When the band of the O-C stretch of CH3 bonded to O (the 3rd highest in wavenumber of 3 such; one mode per cell) at the reacting site before the step O-Hf(OMe)3* + H2O → O-Hf(OH)(OMe)2* + MeOH (earlier: Hf(OMe)4 monomer binds at O-H and loses OMe as MeOH) on α-cristobalite SiO2(101) with 4.9 single silanols per nm² (1.6 nm² cell) is calculated with DFT-PBEsol (remark: not checked against measurements; rough, from few k-points), the infrared intensity (per cell, summed over both in-plane directions) is 240 km/mol.